First-principles data

crystal	space group	functional	remark	ΔE_mix vs. R-3m Sb and R-3m Ge [meV atom⁻¹]
Ge7Sb	No. 160	r²SCAN	doubtful: the cell and its end members may not have kept one structure	54.66